Calculated properties

compound	space group	method	result
GeO2	I-42d	DFT-r2SCAN	Ge–O nearest-neighbor distance 1.74 Å
SrYAuTe3	P21/m	r2SCAN+rVV10	Au–Te nearest-neighbor distance 2.78 Å; Y–Te nearest-neighbor distance 3.02 Å; Sr–Te nearest-neighbor distance 3.32 Å
UPu2S6	Immm	DFT-r2SCAN	U–S nearest-neighbor distance 2.78 Å; Pu–S nearest-neighbor distance 2.80 Å
NaPr4N2I7	Pna21	r2SCAN+rVV10	Pr–N nearest-neighbor distance 2.32 Å; Na–I nearest-neighbor distance 3.02 Å; Pr–I nearest-neighbor distance 3.13 Å
Tl5Br2F3	C2/m	r2SCAN+rVV10	Tl–F nearest-neighbor distance 2.38 Å; Tl–Br nearest-neighbor distance 3.28 Å
SnSi7N10	Pc	DFT-r2SCAN	Si–N nearest-neighbor distance 1.65 Å; Sn–N nearest-neighbor distance 2.24 Å
Zr4AuC2Sb	P-6m2	DFT-r2SCAN	Zr–C nearest-neighbor distance 2.32 Å; Zr–Au nearest-neighbor distance 2.95 Å; Zr–Sb nearest-neighbor distance 3.03 Å
Cu2InGeTe4	I-42m	r2SCAN+rVV10	Cu–Te nearest-neighbor distance 2.56 Å; Ge–Te nearest-neighbor distance 2.76 Å; In–Te nearest-neighbor distance 2.81 Å
NiSnP	P21/c	DFT-r2SCAN	Ni–P nearest-neighbor distance 2.24 Å; Sn–P nearest-neighbor distance 2.59 Å
Pd2Cu6Ge	C2/m	DFT-r2SCAN	smallest copper–copper separation d_min 2.41 Å; Cu–Ge nearest-neighbor distance 2.43 Å; Pd–Ge nearest-neighbor distance 2.50 Å
BaLa2S4	Cmcm	r2SCAN+rVV10	La–S nearest-neighbor distance 2.78 Å; Ba–S nearest-neighbor distance 3.06 Å
Cs3Sc2NpTe6	C2/m	r2SCAN+rVV10	Sc–Te nearest-neighbor distance 2.98 Å; Np–Te nearest-neighbor distance 3.14 Å; Cs–Te nearest-neighbor distance 3.69 Å
Bi5TiNbWO15	C2	DFT-r2SCAN	Ti–O nearest-neighbor distance 1.79 Å; W–O nearest-neighbor distance 1.79 Å; Nb–O nearest-neighbor distance 1.85 Å; Bi–O nearest-neighbor distance 2.17 Å
K2Y2NpS6	C2/m	r2SCAN+rVV10	Np–S nearest-neighbor distance 2.70 Å; Y–S nearest-neighbor distance 2.74 Å; K–S nearest-neighbor distance 3.20 Å
Mg3NiRh2In3	P-62m	DFT-r2SCAN	Ni–In nearest-neighbor distance 2.63 Å; Rh–In nearest-neighbor distance 2.76 Å; Mg–Rh nearest-neighbor distance 2.82 Å
ordered LaSe0.5S0.5	P4/mmm	r2SCAN+rVV10	La–S nearest-neighbor distance 2.99 Å; La–Se nearest-neighbor distance 2.99 Å
C28H24Cd2N6O12	P-1	r2SCAN+rVV10	H–O nearest-neighbor distance 0.98 Å; H–C nearest-neighbor distance 1.08 Å; N–O nearest-neighbor distance 1.23 Å; C–O nearest-neighbor distance 1.24 Å; N–C nearest-neighbor distance 1.32 Å; smallest carbon–carbon separation d_min 1.36 Å
ZrPt6In	P4/mmm	DFT-r2SCAN	smallest platinum–platinum separation d_min 2.82 Å; Zr–Pt nearest-neighbor distance 2.82 Å; Pt–In nearest-neighbor distance 2.84 Å
MnGa2Br6Cl2	C2/m	r2SCAN+U+rVV10	Ga–Cl nearest-neighbor distance 2.14 Å; Ga–Br nearest-neighbor distance 2.34 Å; Mn–Br nearest-neighbor distance 2.68 Å
Cs4SrH6	R-3c	r2SCAN+rVV10	Sr–H nearest-neighbor distance 2.47 Å; Cs–H nearest-neighbor distance 3.03 Å
CeTh5N6	C2/m	DFT-r2SCAN	Th–N nearest-neighbor distance 2.55 Å; Ce–N nearest-neighbor distance 2.61 Å
Ca2Mg3Rh2	C2/m	DFT-r2SCAN	Mg–Rh nearest-neighbor distance 2.67 Å; Ca–Rh nearest-neighbor distance 2.99 Å
BaIr2Al9	P6/mmm	DFT-r2SCAN	Ir–Al nearest-neighbor distance 2.35 Å; Ba–Al nearest-neighbor distance 3.63 Å
Ca3SbAs	Cmce	r2SCAN+rVV10	Ca–As nearest-neighbor distance 2.91 Å; Ca–Sb nearest-neighbor distance 3.23 Å
MoAs2S	C2/m	DFT-r2SCAN	Mo–S nearest-neighbor distance 2.35 Å; smallest arsenic–arsenic separation d_min 2.44 Å
Sr2Pt3AuZn4	P-4m2	DFT-r2SCAN	Pt–Zn nearest-neighbor distance 2.50 Å; Au–Zn nearest-neighbor distance 2.58 Å; Sr–Zn nearest-neighbor distance 3.34 Å
In2NpSbO8	Cmmm	DFT-r2SCAN	Sb–O nearest-neighbor distance 1.96 Å; Np–O nearest-neighbor distance 2.04 Å; In–O nearest-neighbor distance 2.13 Å
PtZnGe	P4/nmm	DFT-r2SCAN	smallest zinc–zinc separation d_min 2.52 Å; Pt–Ge nearest-neighbor distance 2.60 Å
Hf4AuZnN2	P-6m2	DFT-r2SCAN	Hf–N nearest-neighbor distance 2.24 Å; Hf–Zn nearest-neighbor distance 2.89 Å; Hf–Au nearest-neighbor distance 2.92 Å
Sc2TaC3	C2/m	DFT-r2SCAN	Ta–C nearest-neighbor distance 2.21 Å; Sc–C nearest-neighbor distance 2.27 Å
Tb6Co2Ga	Immm	DFT-r2SCAN	smallest cobalt–cobalt separation d_min 2.20 Å; Tb–Co nearest-neighbor distance 2.71 Å; Tb–Ga nearest-neighbor distance 3.01 Å
TiTaMo6	P4/mmm	DFT-r2SCAN	smallest molybdenum–molybdenum separation d_min 2.74 Å; Ti–Mo nearest-neighbor distance 2.74 Å; Ta–Mo nearest-neighbor distance 2.75 Å